Simulation summary

Formula	System	Functional	Remark	ΔE (most strongly bound state found → separated products) [eV]
GaF3(01-12) at its fivefold site	ligand transfer F* + HCl → Cl* + HF, which hands Cl to a top Ga atom (originally bonded to 5 F), 2.01 nm² cell	HSE06-D3(BJ)//r2SCAN+rVV10	not checked against measurements; the ligand ends on another atom	1.23